Computed values

compound & space group & functional & remark & highest-frequency Γ mode without LO–TO splitting [cm-1] \\
\hline
tetragonal TaCuZn$_{2}$ & #123 & HSE06 & without LO-TO splitting & 213 \\